Simulation summary

compound	system	method	remark	result
Si(100)-(2×1), with one Br on each dimer atom	recoil ejection of Br from the surface, kick along the outward normal to the Br atom, which has 1 Br-Si bond to the surface and is outermost, 1.18 nm² cell at 0 K	r2SCAN meta-GGA	this method missed its lab check on differences between elements' cohesive energies	frozen-atom removal energy (to take neutral Br far away with every atom frozen) 3.53 eV
rearranged form of α-cristobalite SiO2(101) with NH2	recoil ejection of H from the surface, 1.63 nm² slab at 0 K, outermost H launched along the outward normal, 1 bond to substrate N	r2SCAN+rVV10 on r2SCAN geometries	not checked against measurements	frozen-atom removal energy (to take neutral H far away with every atom frozen) 5.12 eV
Si0.5Ge0.5(100)(2×1) with one H at each end of every dimer, after taking up 4.9 × 10¹⁴ HCl/cm²	recoil ejection of SiCl3 from the surface, center-of-mass impulse on SiCl3 along the outward normal, with its Si atom 1.18 Å below the highest atom and 1 Si-Ge bond to the substrate, cell area 1.22 nm², T = 0 K	r2SCAN meta-GGA	not checked against measurements	frozen-atom removal energy (to take neutral SiCl3 far away with every atom frozen) 2.74 eV
clean Ru(0001) surface after addition of 4.0 H/nm²	recoil ejection of H from the surface, 0.76 nm² slab at 0 K, outermost H launched along the outward normal, 3 bonds to substrate Ru	r2SCAN+rVV10 on r2SCAN geometries	the same calculation in r2SCAN missed its lab check on differences between elements' cohesive energies	frozen-atom removal energy (to take neutral H far away with every atom frozen) 3.06 eV
rearranged amorphous Si3N4 with NH2 and NH groups	recoil ejection of Si from the surface, Si atom 3.29 Å below the topmost atom, with 4 Si-N bonds to the surface, recoil along the outward surface normal, 1.16 nm² cell, 0 K	HSE06 on r2SCAN geometries	not checked against measurements; a learned potential made the glass	frozen-atom removal energy (to take neutral Si far away with every atom frozen) 15.23 eV